Calculated properties

crystal & space group & system & functional & remark & result \\
\hline
OH-terminated α-cristobalite SiO$_2$(101) bearing 4.9 single Si–OH groups per square nanometer & - & surface O atom (bonded to H and Si, and to W of the adsorbate; donating an H bond to O; 0.2 Å below the adsorbate-free surface's top heavy atom) beside the adsorbed product of the step O-WCl4* + NH3 → O-WCl3(NH2)* + HCl (earlier: WCl5 binds at O-H and loses Cl as HCl), coverage 0.61 per nm² & r2SCAN+rVV10 & the product may have lower forms & d(O–H) 0.97 Å; d(O–Si) 1.66 Å; O–W bond length to the adsorbate 2.43 Å; H-to-acceptor separation in the H bond donated to oxygen 2.19 Å \\
tantalum carbide (TaC) & Fm$\bar{3}$m & suspended (110)-oriented film, 0.63 nm in thickness,, 4 atomic layers & r2SCAN meta-GGA & - & N(E$_F$) 0.327 states/(eV atom) \\
rhodium (Rh) & Fm$\bar{3}$m & cleavage along a (111) plane decorated with F interstitials, 4.0 F per nm² or 1 per 4 primitive cells of the plane, neutral cell, cut between atomic planes 2.19 Å apart & r2SCAN+rVV10 on r2SCAN geometries & not checked against measurements; r2SCAN probably overstates the clean faces' magnetism & E$_{seg}$ per F atom (bulk → relaxed cleavage surface, negative values weaken cohesion) -5.42 eV; relative change in relaxed cleavage energy compared with the pristine crystal -65.2 %; relaxed W$_{sep}$ (total for the two surfaces) 1.849 J/m2 \\
zinc selenide (ZnSe) & - & Se$_{\mathrm{i}}$, in its lowest form at each charge & HSE06 hybrid DFT & not checked against measurements & defect relaxation volume for q = 0 29.2 Å^3; min. slope of formation energy vs. (001) biaxial tensile strain across orientational variants of the defect, charge 0 -152 meV/%; upper bound over defect orientations of the formation energy change per unit tensile biaxial strain in the (001) plane, defect charge 0 -47 meV/%; dE_f/dε for uniaxial stress ∥ [110] (ε > 0 in tension, q = 0, min. over orientations) -76 meV/%; dE_f/dε for uniaxial stress ∥ [110] (ε > 0 in tension, q = 0, max. over orientations) -24 meV/% \\
aqueous [WO2(C6H5O)(OH)2]⁻ & - & trigonal bipyramidal, singlet, ligand bound by 1 phenolic O; ligand, in any protonation state: phenolate & ωB97M-V/SMD//B3LYP-D4 with no outer waters & - & Wiberg index for W bonding to the phenolic O of the ligand 0.64; lowest W–oxo Wiberg bond index 1.55; maximum tungsten–oxo bond order (Wiberg) 1.59; lowest Wiberg index between tungsten and a hydroxo ligand 0.63; largest W–O(hydroxo) Wiberg bond index 0.73 \\
4H-silicon carbide & P6$_3$mc & As$_{\mathrm{Si}}$–Cl$_{\mathrm{C}}$ pair, on the hexagonal site of Si and the quasi-cubic site of C, net spin 0 μB at charge +2 and 1 μB at charge +1, in a metastable form at charge +1 & HSE06 hybrid DFT & other motions may carry the capture; the carrier moves to other atoms on the way, and a lower barrier may exist; such barriers missed their lab check, and real ones can be far lower & nonradiative electron capture barrier in the Marcus approximation, charge state +2 before capture 0.02 eV \\
elementary step AlH(acac)* → AlH* + acac* over the Pt(111) slab & - & acac: acetylacetonate & harmonic transition-state theory on RPBE//rev-vdW-DF2 & a pose with a barely broken bond is lower; DFT didn't follow the whole path & log10 k$_f$(200 °C) in s⁻¹ 0.7; log10 k$_f$(300 °C) in s⁻¹ 3.1; log10 k$_f$(400 °C) in s⁻¹ 4.8 \\
bare Ge(100), with buckled dimers (p(2×2)) & - & adsorbed product of the step SiH(NMe2)3 → SiH(NMe2)2* + NMe2*, coverage 0.78 per nm² & r2SCAN on r2SCAN+rVV10 geometries & the product may have lower forms & ΔE$_{vac}$ relative to the adsorbate-free surface -1.17 eV \\
the reaction TaCp(NH)* → Ta(Cp)* + NH* on N-terminated ε-TaN(10-11) & - & - & RPBE//rev-vdW-DF2 & this method puts whole depositions too far uphill & ΔE$_r$ (each adsorbed species calculated separately) -0.09 eV \\
an O vacancy with added 2 H near the interface of amorphous HfO2 on amorphous Al2O3 & - & 0.1 Å into the amorphous Al2O3 from interface 1 & HSE06 hybrid DFT & one site in one model & total spin magnetisation in charge state +2 0.00 μB \\
lone sulfur adatom on a hexagonal BN monolayer & - & - & r2SCAN+rVV10 & - & nearest-neighbor B distance at the saddle point of the minimum-barrier hop 2.97 Å; Δz from the clean surface's topmost atom, at the saddle point of the hop with the lowest activation energy 2.87 Å; Bader charge at the transition state for the most favourable hop -0.06 e; magnitude of the adatom's Hirshfeld spin moment at the transition state of the lowest-barrier hop 1.83 μB \\
MoS$_2$ 6-layer with stacking sequence AbA/BcB/CaC/BcB/AbA/BcB & - & sites lettered from the bottom, anions in capitals & HSE06 on r2SCAN+rVV10 geometries & not checked against measurements & VBM weight on layer 6 from the bottom 1 %; K-point conduction-band minimum (CBM) measured from the upper-surface vacuum level -4.268 eV; share of the CBM partial charge density in layer 1 from the bottom 0.00 %; share of the CBM partial charge density in layer 2 from the bottom 0.00 %; share of the CBM partial charge density in layer 3 from the bottom 0.00 %; share of the CBM partial charge density in layer 4 from the bottom 0.00 % \\
β-gallium oxide & - & C$_{\mathrm{O}}$–Si$_{\mathrm{Ga}}$ pair, charge 0, spin 1/2, on the Ga site with 4 O at a mean 1.84 Å and the O site with 3 Ga at a mean 1.87 Å, about C1 symmetry, nucleus: O with 1 Si at 1.68 Å and 2 Ga at 2.05 to 2.15 Å, 2.81 Å from the atom with the most spin & HSE06 hybrid DFT & - & local p-channel spin population (PAW-sphere projection) 0.010 electrons \\
β-Si3N4(0001) with 6.0 F and 6.0 NH per nm² & - & etch step (*N)2SiF2 + COF2(g) → (*N)SiF3 + *N(COF) (COF2 breaking the Si-N back bond; once the site has reacted with 1 HF; the site also has a dative bond to *NH2), 1.50 nm² cell & r2SCAN+rVV10 & not checked against measurements; other bonds change too & reaction energy ΔE at the best site identified (product minus isolated reactants) -0.50 eV \\
MgAl2O4 spinel & Fd-3m & Re on Al's site, with the pure elements as reservoirs & HSE06 hybrid DFT & a hybrid suits this metal reservoir poorly; not checked against measurements & charge-state -1 formation energy (E$_F$ at the VB maximum) 12.71 eV; charge-state -2 formation energy (E$_F$ at the VB maximum) 19.59 eV \\
silicon (Si) & - & S$_{\mathrm{Si}}$–S$_{\mathrm{Si}}$ pair, charge +1, spin 1/2, about D3d symmetry, nucleus: Si with 4 Si at 2.35 to 2.36 Å, 3.86 Å from the atom with the most spin, mean of 6 alike & PBEsol on HSE06 geometries & probably depends on the cell's size; sensitive to the k-mesh; the isotropic part lacks core polarization & ²⁹Si isotropic hf coupling (A$_{xx}$ + A$_{yy}$ + A$_{zz}$)/3 -13.0 MHz; ²⁹Si anisotropic HFCC A$_{aniso}$ (A∥ = A$_{iso}$ + 2A_aniso) -0.29 MHz \\
gaseous Al(C5Me5) & - & name: (pentamethylcyclopentadienyl)aluminium & G0W0@ωB97X-D3(BJ)//ωB97X-D3(BJ) & not checked against measurements & binding energy of occupied level 2, counted from the highest, with levels of like energy grouped 8.3 eV; binding energy of occupied level 3, counted from the highest, with levels of like energy grouped 11.8 eV; binding energy of occupied level 4, counted from the highest, with levels of like energy grouped 12.7 eV; binding energy of occupied level 5, counted from the highest, with levels of like energy grouped 12.7 eV; binding energy of occupied level 6, counted from the highest, with levels of like energy grouped 13.4 eV; binding energy of occupied level 7, counted from the highest, with levels of like energy grouped 14.0 eV \\
gallium arsenide (GaAs) & - & As$_{\mathrm{i}}$, net spin 1 μB at charge 0 and 0 μB at charge -1, in a metastable form at charge 0 & HISS & such barriers missed their lab check, and real ones can be far lower & E$_b$ (Marcus), hole capture, q = -1 0.36 eV \\
a 6-atom Ti cluster on bare tetragonal W2N(001), of the β-Mo2N type & - & lowest form found, unreacted with the surface & r2SCAN+rVV10 & this method missed its lab check; the intact adatom is only metastable; a larger cell may hold a lower, longer shape; rests on an intact structure that is metastable against reacting with the surface; the slab's magnetism may be an artefact; the surface is metastable, as it has a lower form & cluster binding energy per atom vs. separated adatoms on the surface (positive = bound) 0.48 eV; detachment energy of one atom to an isolated adatom 0.78 eV \\
wurtzite GaN & P63mc & B on Ga's site next to interstitial Be, charge 0, C1 but nearly Cs symmetry, local vibrational mode: the 3rd highest of 13 & r2SCAN meta-GGA & - & ν$_{harm}$ 930 cm^-1; mode wavenumber in the harmonic approximation (defect B as B-10 rather than B-11) 931 cm^-1; harmonic vibrational frequency with one ¹⁴N atom 1.43 Å from the defect's B replaced by ¹⁵N 923 cm^-1 \\
wurtzite ZnS doped with 4.17% Mg on the cation sites & - & stress-free, one quasi-random Zn46Mg2S48 cell & r2SCAN+rVV10 & - & volume per cation 38.99 Å^3; c/a lattice parameter ratio 1.641; internal parameter u averaged over the cell 0.3742 \\
gaseous Ru(cod)(CO)3 & - & name: tricarbonyl(1,5-cyclooctadiene)ruthenium & binary-encounter-Bethe (BEB) theory on G0W0 levels//ωB97X-D3(BJ) & not checked against measurements & electron-impact ionization rate constant (Maxwellian EEDF, T$_e$ = 2 eV) 1.4e-15 m³/s; electron-impact ionization rate constant (Maxwellian EEDF, T$_e$ = 3 eV) 9.3e-15 m³/s; electron-impact ionization rate constant (Maxwellian EEDF, T$_e$ = 5 eV) 5.3e-14 m³/s; electron-impact ionization rate constant (Maxwellian EEDF, T$_e$ = 10 eV) 2.6e-13 m³/s \\
MgZn$_3$Se$_4$ & P$\bar{4}$3m & Cr$_{\mathrm{Mg}}$, an ordered alloy & r2SCAN with HSE06 band edges & such peaks were too low in GaN; this method missed its lab check on levels & emission maximum assuming radiative electron capture by a center of charge +1 1.37 eV \\
α-quartz GeO2 & P3121 & F on O's site next to F on O's site, charge +1, spin 1/2, about C1 symmetry, nucleus: Ge with 3 O at 1.73 to 2.08 Å, part of the defect and with the most spin & DD-PBE0 on HSE06 geometries & this charge is never the stable one & ⁷³Ge quadrupolar coupling constant -89.2 MHz; net spin within the atom's Voronoi cell 0.533 electrons \\
gas-phase ion-pair formation e⁻ + Si(OMe)3(acac) → Si(OMe)3⁺ + acac⁻ + e⁻ & - & acac: acetylacetonato & B2GP-PLYP-D3(BJ)//ωB97X-D3(BJ) & not checked against measurements & thermochemical threshold at 0 K 7.61 eV \\
Al(C$_2$H$_5$)$_3$ coadsorbed with a pre-existing acetylacetonate adlayer (1.2 acac per nm²) on an Al/Ni-terminated NiAl(110) slab & - & 1.64 nm² cell, acac: acetylacetonate & RPBE//rev-vdW-DF2 & the same calculation in rev-vdW-DF2 missed its lab check on clean surfaces; the clean surface's cell may differ in width & adsorption energy penalty vs. the clean surface (positive = weaker binding) 0.38 eV \\
reaction Al(CH3CH(CH2)CH3)(dmap)* → Al(dmap)* + CH3CH(CH2)CH3* on Al/Cu-terminated θ-CuAl2(101) & - & dmap: 1-dimethylamino-2-propoxide & harmonic transition-state theory on optB88-vdW//rev-vdW-DF2 & the same calculation in rev-vdW-DF2 missed its lab check on barriers & log10 k$_f$(200 °C) in s⁻¹ 2.6; log10 k$_f$(300 °C) in s⁻¹ 4.4; log10 k$_f$(400 °C) in s⁻¹ 5.6; log10(k$_{rev}$/s⁻¹) at 300 °C, per site at unit coverages 5.8 \\
alpha-niobium dioxide & - & Ag$_{\mathrm{i}}$ & r2SCAN meta-GGA & this charge state isn't settled & d$_{NN}$(Ag–O) at q = +3 2.15 Å \\
SiH$_3$N(CH$_3$)$_2$* dissociating to N(CH$_3$)$_2$* + SiH$_3$* on Mo/Si-terminated tetragonal MoSi$_2$ (110) & - & - & rev-vdW-DF2 & - & N-Si bond length in the transition state (breaking bond) 2.58 Å; magnitude of the TS imaginary frequency with the slab atoms held fixed 183 cm^-1; net Bader charge on the adsorbate in the activated complex -0.52 e; ZPVE correction to the forward barrier height -0.03 eV \\
a-Ga-Zn-O (cation ratio Ga:Zn = 1:2) & - & O atom (bonded to 2 Ga and 1 Zn; 2.67 Å from the defect) at an O vacancy with one H 3.8 Å away (charge -1; as H on metal; the missing O was bonded to 2 Ga and 1 Zn; the metals nearest to the vacant site are Zn at 1.7 Å, Ga at 1.8 Å, Zn at 2.1 Å, Zn at 2.4 Å and Zn at 2.8 Å) & LAK on r2SCAN geometries & such values missed their lab check; a learned potential made the glass; metals trap two of the electrons, and in HSE06 such forms are almost never as stable as charge +1 & C_Q (e²qQ/h) of ¹⁷O 3.88 MHz \\
Al(CH3CH(CH2)CH3)Cl adsorbed on Al-terminated Ni2Al3(10-11) & - & - & rev-vdW-DF2 & - & Bader charge on the adsorbate (net) -0.50 e; adsorbate-induced work function change, one adsorbate per 1.21 nm² 0.11 eV; wavenumber of the stiffest harmonic adsorbate mode 2999 cm^-1 \\
SiH$_3$Cl(ads) → SiH$_2$Cl(ads) + H(ads) on NbSi$_2$(10$\bar{1}$2) (Si termination, Cl precoverage 9.1 nm⁻²) & - & 1.53 nm² cell & harmonic transition-state theory on RPBE//rev-vdW-DF2 & the surface itself rearranges; the layer rearranges into a lower form than its reference; an adsorbed state may be short-lived; the layer has a lower arrangement that the search missed; counts from the reactant's rearranged layer; the top may be too high, as its layer is in a higher form than the reactant's; the search may have missed a lower arrangement of the layer; may include a further rebuilding of the surface; the barrier may be far too high, as the top wasn't joined to the reactant; no saddle, as the path falls straight to the products; the reactant is unbound in this method, so this means little & log10 k$_f$(200 °C) in s⁻¹ 0.1; log10 k$_f$(300 °C) in s⁻¹ 1.8; log10 k$_f$(400 °C) in s⁻¹ 3.0 \\